Calculated properties

YNiHgGe2 (I-4m2), +1.5% biaxial strain in the (001) plane
functional: PBEsol+DMFT
largest lasting moment of a d shell in the paramagnet: 0.037 μB
largest instantaneous moment of a d shell: 0.948 μB
mass enhancement of the quasiparticles: 1.157

MnCo2Sn (Fm-3m), +1.5% uniaxial strain along [110]
functional: PBEsol+DMFT
largest lasting moment of a d shell in the paramagnet: 3.563 μB
largest instantaneous moment of a d shell: 3.711 μB